Simulation summary

Task: estimate the r2SCAN result for ErPdSb (F-43m).
Answer: energy of formation -1.3 eV/atom

Q: What does vdW-DF-cx give for monoclinic Cs<sub>2</sub>LaBiTe<sub>4</sub> (P2/m)?
A: The energy of formation is -1.2 eV/atom.

Task: estimate the MS-PBEl result for cubic BaSiCl<sub>6</sub> (Fm-3m).
Answer: energy of formation -1.5 eV/atom

Task: estimate the MS2 result for cubic CdAgRhH<sub>6</sub> (F-43m).
Answer: energy of formation 0.1 eV/atom

Q: What does LDA give for ZrPtSe2Te2 (P3m1)?
A: The energy of formation is -0.8 eV/atom.

Task: estimate the PBEsol result for tetragonal Ga<sub>2</sub>BP<sub>3</sub> (I-4m2).
Answer: energy of formation -0.2 eV/atom

Task: estimate the MACE-MPA-0 (machine-learned potential) result for tetragonal Yb<sub>3</sub>LuCo<sub>8</sub> (P-4m2).
Answer: energy of formation -0.1 eV/atom

Q: What does HSE06 give for cubic NbVTa<sub>2</sub> (Fm-3m)?
A: The energy of formation is 0.1 eV/atom.

Q: What does PET-OMat-S (machine-learned potential) give for ScAuAg (I4mm)?
A: The energy of formation is -0.6 eV/atom.

Q: What does PET-OMat-S (machine-learned potential) give for tetragonal Zr<sub>4</sub>TiGa (P4/mmm)?
A: The energy of formation is -0.1 eV/atom.

Q: What does TPSS give for tetragonal Hf<sub>4</sub>AgZn (P4/mmm) (remark: doubtful: it includes the strain energy of another functional's geometry)?
A: The energy of formation is -0.1 eV/atom.

Q: What does TM give for Ga5Al3Sb2As6 (Amm2) (remark: doubtful: it includes the strain energy of another functional's geometry)?
A: The energy of formation is -0.3 eV/atom.